Calculated properties

lutetium gold silicide LuAu₂Si₂ in I4/mmm; DFT-r2SCAN; net spin moment: 0.00 μ_B/atom
magnesium boride Mg₃B₁₀ in C2/m; DFT-r2SCAN; net spin moment: 0.00 μ_B/atom
LiHg3 in P63/mmc; r²SCAN+rVV10; net spin moment: 0.00 μ_B/atom
potassium molybdenum oxide K₂Mo₄O₁₃ in P6; DFT-r2SCAN; net spin moment: 0.00 μ_B/atom